Simulation summary

- BaCo2In9 in P6/mmm: r2SCAN plasma energy ħω_p 2.85 eV, RMS Fermi velocity 6.43 ×10⁵ m/s, bulk resistivity × electron mean free path 40.3 ×10⁻¹⁶ Ω m², lowest free-carrier plasma energy 2.64 eV, largest principal plasma frequency 3.22 eV, figure of merit ρλ along the optimal transport axis 31.5 ×10⁻¹⁶ Ω m²
- Ba2InGaN in P21/m: r2SCAN+rVV10 plasma energy ħω_p 3.12 eV, RMS Fermi velocity 5.39 ×10⁵ m/s, bulk resistivity × electron mean free path 30.0 ×10⁻¹⁶ Ω m², lowest free-carrier plasma energy 0.85 eV, largest principal plasma frequency 4.99 eV, figure of merit ρλ along the optimal transport axis 12.7 ×10⁻¹⁶ Ω m²
- Y3Sn4 in Cmcm: r2SCAN plasma energy ħω_p 2.87 eV, RMS Fermi velocity 5.16 ×10⁵ m/s, bulk resistivity × electron mean free path 32.3 ×10⁻¹⁶ Ω m², lowest free-carrier plasma energy 2.48 eV, largest principal plasma frequency 3.16 eV, figure of merit ρλ along the optimal transport axis 27.2 ×10⁻¹⁶ Ω m²
- La4Bi2SbAs in P2/m: r2SCAN+rVV10 plasma energy ħω_p 0.95 eV, RMS Fermi velocity 3.82 ×10⁵ m/s, bulk resistivity × electron mean free path 222 ×10⁻¹⁶ Ω m², lowest free-carrier plasma energy 0.90 eV, largest principal plasma frequency 1.03 eV, figure of merit ρλ along the optimal transport axis 194 ×10⁻¹⁶ Ω m²
- La2MgRh4Ge3 in P-4m2: r2SCAN plasma energy ħω_p 3.57 eV, RMS Fermi velocity 3.66 ×10⁵ m/s, bulk resistivity × electron mean free path 15.9 ×10⁻¹⁶ Ω m², lowest free-carrier plasma energy 3.02 eV, largest principal plasma frequency 3.82 eV, figure of merit ρλ along the optimal transport axis 13.9 ×10⁻¹⁶ Ω m²
- BaCa2Bi2O7 in I4/mmm: r2SCAN plasma energy ħω_p 3.06 eV, RMS Fermi velocity 6.08 ×10⁵ m/s, bulk resistivity × electron mean free path 33.4 ×10⁻¹⁶ Ω m², lowest free-carrier plasma energy 0.12 eV, largest principal plasma frequency 3.75 eV, figure of merit ρλ along the optimal transport axis 22.3 ×10⁻¹⁶ Ω m²
- Sc2CoCuSn2 in P3m1: r2SCAN plasma energy ħω_p 2.04 eV, RMS Fermi velocity 2.49 ×10⁵ m/s, bulk resistivity × electron mean free path 31.9 ×10⁻¹⁶ Ω m², lowest free-carrier plasma energy 1.59 eV, largest principal plasma frequency 2.23 eV, figure of merit ρλ along the optimal transport axis 26.6 ×10⁻¹⁶ Ω m²
- SrAu5In in I-4m2: r2SCAN plasma energy ħω_p 4.54 eV, RMS Fermi velocity 7.78 ×10⁵ m/s, bulk resistivity × electron mean free path 20.4 ×10⁻¹⁶ Ω m², lowest free-carrier plasma energy 4.31 eV, largest principal plasma frequency 4.66 eV, figure of merit ρλ along the optimal transport axis 19.2 ×10⁻¹⁶ Ω m²